bare Ru(0001), surface Ru atom (bonded to 9 Ru, and to C of the adsorbate; level with the adsorbate-free surface's top heavy atom; one of 6 alike) beside reacted AlMe3 (split into CH3Al (on Ru) and 2 × CH3 (on Ru)), coverage 0.99 per nm²
functional: RPBE ΔSCF on r2SCAN+rVV10 geometries
remark: its lab check passed, but had no case like this; other products may be lower
binding energy of the Ru 3d5/2 photoemission line (zero at the Fermi level, calibrated using one measured line): 279.74 eV
Ru 3d5/2 relative binding energy (substrate line set to zero): -0.25 eV